Calculated properties

Fe3Co3Pt2 (Pmmm) | r2SCAN | net magnetic moment: 1.9 μB per atom
MgPt (P2_13), under biaxial strain of -1.5% in the (001) plane, other dimensions fixed | SCAN | density of states within about 0.2 eV of the Fermi level: 0.377 states/eV per atom